Within PBE0-D3(BJ), the gas-phase reaction SiCl4(OH2) → SiCl4 + H2O (remark: a ligand is only loosely held) is found to have a r(Si-O), leaving ligand, reactant geometry of 3.610 angstrom, a summed Wiberg-Mayer bond order to the departing ligand of 0.00, a net Bader charge on the leaving group in the reactant of 0.00 e and an electronic dissociation energy to frozen fragments of 9 kJ mol⁻¹. Within PBE0-D3(BJ), the gas-phase reaction SiCl3(OSiMe3) → SiCl3 + OSiMe3 is found to have a r(Si-O), leaving ligand, reactant geometry of 1.590 angstrom, a summed Wiberg-Mayer bond order to the departing ligand of 0.83, a k_rel (relaxed force constant) of the bond undergoing dissociation of 576 N/m, a net Bader charge on the leaving group in the reactant of -0.79 e and an electronic dissociation energy to frozen fragments of 557 kJ mol⁻¹.